{"compound": "Si0.5Ge0.5(100)-(2×1), with one Cl on each dimer atom", "system": "etch step (*Ge)GeCl3 + Cl(g) → *Ge• + GeCl4(g) (Cl• breaking the last Ge-Ge back bond; once the site has reacted with 2 Cl2), at a site where one Ge atom starts bonded to Cl at 2.17, Cl at 2.17, Cl at 2.18, Ge at 2.57 Å, 1.22 nm² cell", "method": "rev-vdW-DF2//r2SCAN+rVV10", "remark": "r2SCAN+rVV10 missed its lab check on barriers; a lower path may exist; includes the strain of a crowded layer; one random arrangement of the alloy; semilocal DFT tends to lower or remove radicals' barriers; without the halogen atom's spin-orbit coupling", "E_TS relative to the separated reactants [eV]": -0.23}
{"compound": "clean (0001) surface of ruthenium", "system": "reaction Hf(OtBu)4 → C16H35HfO4* + H* (by C-H scission; Hf(OtBu)4 = tetrakis(tert-butoxo)hafnium) at a full inhibitor layer of ethanol (bound by EtOH → C2H5O* + ½ H2; 5.7 per nm²), less one molecule per cell,, 1.57 nm² periodic slab model", "method": "r2SCAN+rVV10", "remark": "not checked against measurements; an unconfirmed saddle; the inhibitors move aside, over an unknown barrier", "apparent activation energy relative to the separated reactants [eV]": 0.14, "activation barrier relative to the adsorbed state [eV]": 1.04, "change in transition-state energy on inhibition, inhibited minus uninhibited, most favourable site on each surface [eV]": 2.45}
{"compound": "disordered RuO2 layer on Ru(0001), with 3.8 OH per nm² (a model of ruthenium's native oxide)", "system": "reaction O-[C3H9Si]* + Hf(NMe2)4 → O-Hf(NMe2)3* + [C3H9Si]NMe2 (Hf(NMe2)4 = tetrakis(dimethylamido)hafnium) at a full inhibitor layer of (dimethylamino)trimethylsilane (bound by SiMe3(NMe2) + H* → SiC3H9* + C2H7N; 2.5 per nm²), 1.57 nm² cell", "method": "rev-vdW-DF2//r2SCAN+rVV10", "remark": "not checked against measurements; a structure isn't fully relaxed; from a constrained structure, not a true saddle; its electronic state is in doubt; one patch of a glass that a learned potential made; the true top may be higher", "apparent activation energy relative to the separated reactants [eV]": 1.87, "activation barrier relative to the adsorbed state [eV]": 2.48}
{"compound": "clean (110) surface of tungsten", "system": "reaction [C2H5O]* + Mo(PhEt)2 → [C2H5O]Mo(PhEt)* + PhEt (Mo(PhEt)2 = bis(ethylbenzene)molybdenum) at a full inhibitor layer of ethanol (bound by EtOH → C2H5O* + ½ H2; 6.7 per nm²), less one molecule per cell,, 1.48 nm² periodic slab model", "method": "optB88-vdW//r2SCAN+rVV10", "remark": "not checked against measurements; from a constrained structure, not a true saddle; the reference layer relaxed to a lower form", "apparent activation energy relative to the separated reactants [eV]": 2.34, "activation barrier relative to the adsorbed state [eV]": 3.00}
{"compound": "β-Si3N4(0001) with 6.0 OH/nm² and 6.0 NH/nm²", "system": "reaction N-H* + HfCl4 → N-HfCl3* + HCl, 1.50 nm² periodic slab model", "method": "r2SCAN+rVV10", "remark": "this method missed its lab check on barriers; a higher saddle may lie on the way; a lower path may exist; other bonds change too; the slab has a lower form", "apparent activation energy relative to the separated reactants [eV]": 1.10}
{"compound": "clean TiN (100) facet", "system": "reaction [C2F3O2]* + MoCl5 → Cl* + [C2F3O2]MoCl4* at a full inhibitor layer of CF3COOH (bound by CF3COOH → C2O2F3* + ½ H2; 5.6 per nm²), less one molecule per cell,, 1.78 nm² periodic slab model", "method": "rev-vdW-DF2//r2SCAN+rVV10", "remark": "not checked against measurements; from a constrained structure, not a true saddle", "apparent activation energy relative to the separated reactants [eV]": 1.90, "activation barrier relative to the adsorbed state [eV]": 2.26}
{"compound": "amorphous SiO2 with 4.1 OH per nm²", "system": "reaction O-[C5H13O2Si]* + RuCp2 → O-Ru(C5H5)* + [C5H13O2Si]C5H5 (RuCp2 = bis(cyclopentadienyl)ruthenium) at a full inhibitor layer of trimethoxy(propyl)silane (bound by Si(nPr)(OMe)3 + H* → SiC5H13O2* + CH4O; 2.8 per nm²), less one molecule per cell,, 1.45 nm² cell", "method": "ωB97M-V//r2SCAN+rVV10", "remark": "not checked against measurements; a higher saddle may lie on the way; from a constrained structure, not a true saddle; one patch of a glass that a learned potential made; the slab has a lower form", "apparent activation energy relative to the separated reactants [eV]": 3.11, "activation barrier relative to the adsorbed state [eV]": 3.91}
{"compound": "clean (111) surface of copper", "system": "reaction [C6H4N3]* + HfCp(NMe2)3 → NMe2* + [C6H4N3]Hf(C5H5)(NMe2)2* (HfCp(NMe2)3 = (cyclopentadienyl)tris(dimethylamido)hafnium) at a full inhibitor layer of benzotriazole (bound by benzotriazole → C6H4N3* + ½ H2; 4.7 per nm²), 1.48 nm² periodic slab model", "method": "r2SCAN+rVV10", "remark": "not checked against measurements; a structure isn't fully relaxed; a surface atom is drawn up, over an unknown barrier; from a constrained structure, not a true saddle", "apparent activation energy relative to the separated reactants [eV]": 6.12, "activation barrier relative to the adsorbed state [eV]": 6.77}
{"compound": "unpassivated a-Al2O3 slab without adsorbates", "system": "reaction O-[C4H12NSi]* + MoO2Cl2 → O-MoOCl2(O[C4H12NSi])* at a full inhibitor layer of (dimethylamino)trimethylsilane (bound by SiMe3(NMe2) → SiC4H12N* + CH3*; 0.9 per nm²), 1.11 nm² periodic slab model", "method": "r2SCAN+rVV10", "remark": "not checked against measurements; an unconfirmed saddle; one patch of a glass that a learned potential made", "apparent activation energy relative to the separated reactants [eV]": 0.95, "activation barrier relative to the adsorbed state [eV]": 2.72}
{"compound": "amorphous HfO2 with 6.7 OH per nm²", "system": "reaction O-H* + Hf(MeCp)2Me(OMe) → O-Hf(MeCp)2(OMe)* + CH4 (Hf(MeCp)2Me(OMe) = methoxo(methyl)bis(methylcyclopentadienyl)hafnium) at a full inhibitor layer of acetylacetone (enol) (bound by Hacac + OH* → C5H7O2* + H2O; 3.3 per nm²), 1.19 nm² cell", "method": "optB88-vdW//r2SCAN+rVV10", "remark": "not checked against measurements; a higher saddle may lie on the way; a spectator ligand has slipped on or left its metal; a surface atom is drawn up, over an unknown barrier; an unconfirmed saddle; one patch of a glass that a learned potential made", "apparent activation energy relative to the separated reactants [eV]": 1.63, "activation barrier relative to the adsorbed state [eV]": 2.64, "change in transition-state energy on inhibition, inhibited minus uninhibited, most favourable site on each surface [eV]": 2.28}
{"compound": "amorphous InGaZnO4 surface bearing 6.9 OH groups per nm²", "system": "reaction O-H* + Hf(NMe2)4 → O-Hf(NMe2)3* + HNMe2 (Hf(NMe2)4 = tetrakis(dimethylamido)hafnium) at a full inhibitor layer of aniline (bound by aniline + OH* → C6H6N* + H2O; 4.3 per nm²), less one molecule per cell,, 1.16 nm² periodic slab model", "method": "rev-vdW-DF2//r2SCAN+rVV10", "remark": "not checked against measurements; one patch of a glass that a learned potential made; the slab has a lower form", "apparent activation energy relative to the separated reactants [eV]": 0.23, "activation barrier relative to the adsorbed state [eV]": 1.04, "change in transition-state energy on inhibition, inhibited minus uninhibited, most favourable site on each surface [eV]": 1.86, "ΔE_rxn (separated reactants → adsorbed products) [eV]": -0.44, "overall reaction energy, separated reactants to separated products [eV]": -0.58}
{"compound": "clean (0001) surface of cobalt", "system": "reaction MoO2Cl2 → MoO2Cl* + Cl* at a full inhibitor layer of acetic acid (bound by AcOH → C2H3O2* + ½ H2; 6.8 per nm²), 1.47 nm² periodic slab model", "method": "optB88-vdW//r2SCAN+rVV10", "remark": "not checked against measurements; the top may be a constrained point on the way into the layer", "apparent activation energy relative to the separated reactants [eV]": 0.37}